DFT results

Within PET-OMat-S (machine-learned potential), HfPSe in No. 71 is found to have a lowest ω_opt(Γ) (< 0 if imaginary) of 93.43 cm⁻¹.
Within GGA-PBEsol, MnGa4 in No. 229 is found to have a ΔHf of -0.20 eV per atom.
InGa4Sb5 in No. 160 ((0001)-plane biaxial strain: +2.4%) was studied in CHGNet 0.3.0 (machine-learned potential) (remark: without LO-TO splitting), where its ω_max(Γ) equals 131 cm⁻¹.
Within GFN1-xTB (tight binding), Ga5AlN6 in No. 156 is found to have a mean atomic volume of 12.9 Å3/atom.
Ca5NbO6 in No. 12 was studied in HLE17, where its density of states within about 0.4 eV of the Fermi energy equals 0.548 states/eV per atom.
Within HSE06+D3(BJ), SbN in No. 12 is found to have a calculated band gap of 1.68 eV.
Ba2Al4Si3Ge in No. 115 was studied in PBEsol+D3, where its mean atomic volume equals 21.3 Å3/atom.
In2ScTi5Ag4 in I4/mmm was studied in GGA-PBEsol, where its density of states within about 0.4 eV of the Fermi energy equals 1.132 states/eV per atom, its electron spin polarization in an energy window around EF equals 6.62 %, its polycrystalline shear modulus in the Voigt-Reuss-Hill approximation equals 45.48 GPa, its VRH Young's modulus equals 120.2 GPa, its highest Gamma-point phonon wavenumber of the calculated cell equals 250.0 cm⁻¹ and its highest spin moment of any atom equals 0.895 μ_B.
In3Ga3AlAs7 in No. 160 was studied in BEEF-vdW (remark: doubtful: it includes the strain energy of another functional's geometry), where its ΔHf equals -0.27 eV per atom.
Within GGA-PBEsol, HfZrAuZn in No. 99 is found to have a bulk modulus of 132 GPa.
TiCd2 in No. 191 was studied in optB86b-vdW+SOC, where its density of states within about 0.2 eV of the Fermi energy equals 1.061 states/eV per atom and its highest spin moment of any atom equals 0.003 μ_B.
Within r2SCAN+rVV10, SrIn2I4 in No. 12 ((010)-plane biaxial strain: -1.6%) is found to have a mean atomic volume of 41.0 Å3/atom.